Ti4La3O12 (R-3c, rhombohedral) (double counting: following, kelvin: 600) was studied in r²SCAN+DMFT at 600 K, where its magnetic-ion share of the DMFT DOS at the gap edge where that share is smaller (0 if gapless or if a wide band sets the gap) equals 0.00 %.
Rh2CoFe4Mn (P4mm, tetragonal) (double counting: fixed, kelvin: 600) was studied in r²SCAN+DMFT at 600 K with a fixed double counting, where its magnetic-ion share of the DMFT DOS at the gap edge where that share is smaller (0 if gapless or if a wide band sets the gap) equals 0.00 %.
Within r²SCAN+DMFT at 600 K with a fixed double counting, Ni2CoFeMn2 (P4mm, tetragonal) (double counting: fixed, kelvin: 600) is found to have a magnetic-ion share of the DMFT DOS at the gap edge where that share is smaller (0 if gapless or if a wide band sets the gap) of 0.00 %.